We ran r2SCAN+rVV10 on PtSb2(PO4)2(P2O7)2(0001) [R-3, #148] and found that its E_vac − E_VBM (semilocal DFT) is 10.29 eV.
We ran r2SCAN+rVV10 on BeAu2O3(OH)F(0 0 1) [P21/m, #11] and found that its E_vac − E_VBM (semilocal DFT) is 8.58 eV and its CBM depth below vacuum (semi-local functional) is 6.86 eV.
When LuAlS3(0001) [P-3m1, #164] is calculated with r2SCAN+rVV10, the E_vac − E_VBM (semilocal DFT) is 5.05 eV and the CBM depth below vacuum (semi-local functional) is 3.22 eV.
We ran r2SCAN+rVV10 on HgPdF6(01-12) [R-3, #148] (atoms: as cut) and found that its E_vac − E_VBM (semilocal DFT) is 9.11 eV and its CBM depth below vacuum (semi-local functional) is 7.00 eV.
We ran r2SCAN+rVV10 on Ga2AlF7(0 1 0) [Cmcm, #63] and found that its E_vac − E_VBM (semilocal DFT) is 6.37 eV and its CBM depth below vacuum (semi-local functional) is 2.12 eV.
When K2Na2Bi2Si2O7(CO3)2(0 0 1) [C2, #5] (against: Si) is calculated with r2SCAN+rVV10, the E_vac − E_VBM (semilocal DFT) is 4.45 eV and the CBM depth below vacuum (semi-local functional) is 0.79 eV.
We ran r²SCAN on Ga2MoO6(0 1 0) [Pbcn, #60] and found that its E_vac − E_VBM (semilocal DFT) is 6.55 eV and its CBM depth below vacuum (semi-local functional) is 4.42 eV.
We ran r2SCAN+rVV10 on Bi2SF4(10-17) [R-3m, #166] (remark: about 0.9 eV more on a face of like energy; the crystal distorts in a learned potential) and found that its E_vac − E_VBM (semilocal DFT) is 6.02 eV and its CBM depth below vacuum (semi-local functional) is 3.26 eV.
We ran r²SCAN on KScO2(10-14) [R-3m, #166] and found that its E_vac − E_VBM (semilocal DFT) is 4.29 eV and its CBM depth below vacuum (semi-local functional) is 0.10 eV.
We ran r²SCAN on double half-Heusler Ti2FeNiSb2(1 1 0) [I-42d, #122] and found that its E_vac − E_VBM (semilocal DFT) is 4.42 eV and its CBM depth below vacuum (semi-local functional) is 3.66 eV.
When Zn2AsI(0 1 0) [Pna21, #33] (against: water) is calculated with r2SCAN+rVV10, the E_vac − E_VBM (semilocal DFT) is 5.49 eV and the CBM depth below vacuum (semi-local functional) is 3.64 eV.
We ran r²SCAN on the (10-10) surface of LaO(NO3) [P-62c] and found that its E_vac − E_VBM (semilocal DFT) is 5.08 eV and its CBM depth below vacuum (semi-local functional) is 2.97 eV.
When HgBeO2(0 0 1) [P21, #4] is calculated with r2SCAN+rVV10, the E_vac − E_VBM (semilocal DFT) is 7.18 eV and the CBM depth below vacuum (semi-local functional) is 5.44 eV.
When Cd(OH)F(0 1 0) [P212121, #19] (against: Si) is calculated with r²SCAN (remark: edges about 1.0 eV higher on a face of like energy), the E_vac − E_VBM (semilocal DFT) is 7.34 eV and the CBM depth below vacuum (semi-local functional) is 4.74 eV.
We ran r2SCAN+rVV10 on Cu(BF4)F2(0 0 1) [C2/m, #12] and found that its E_vac − E_VBM (semilocal DFT) is 10.93 eV and its CBM depth below vacuum (semi-local functional) is 9.69 eV.
When NiTc2O8(0001) [P-3m1, #164] is calculated with r2SCAN+rVV10, the E_vac − E_VBM (semilocal DFT) is 8.16 eV and the CBM depth below vacuum (semi-local functional) is 5.63 eV.